DFT results

Crystal	Case	Functional	Remark	r(Hf-F) at the TS, bond formed [Å]	O-H distance at the transition state (a bond that the reaction forms, shorter of two) [Å]	O-H distance at the transition state (a bond that the reaction forms, longer of two) [Å]	r(F-H) at the TS, bond broken [Å]	r(O-H) at the TS, bond broken [Å]	r(O-Hf) at the TS, bond broken [Å]
amorphous HfO₂ surface with an OH density of 6.7 nm⁻²	etch step *Hf + *OH + HF(g) + H2O(g) → *Hf-F + H2O(g) + H2O(g) (HF turning OH into H2O, with H2O as the proton's relay), periodic surface cell, 1.19 nm² in area	r²SCAN+rVV10	one patch of a glass that a learned potential made	2.27	1.19	1.39	1.16	1.10	2.15